DFT results

Crystal  Case  Theory  Remark  Result
hydrogen-passivated Ge(100)-2×1 surface with one hydrogen atom on each dimer atom  etch step (*Ge)2(*GeH)Ge• + Cl2(g) → (*Ge)2(*GeH)GeCl + Cl(g) (the dangling bond taking Cl from Cl2), 1.28 nm² cell  r2SCAN+rVV10  other bonds change too; without the halogen atom's spin-orbit coupling  zero-point correction ΔE$_{ZPE}$ to the energy of reaction from isolated reactants to isolated products 0.00 eV
(2×1) reconstruction of clean Si(001)  reaction Ge2H6(g) → Ge2H5* + H* (dissociative adsorption) at facing atoms of two dimer rows (bare Si and bare Si), 2.36 nm² cell  r2SCAN+rVV10  a state with two lone dangling bonds may have a lower, spin-polarized form  ZPE correction to ΔE$_{r}$, separated reactants → product 0.03 eV